DFT results

When orthorhombic K2B2S5 (space group Pnma) is calculated with r2SCAN+rVV10, the mean electron effective mass is 1.80 electron masses.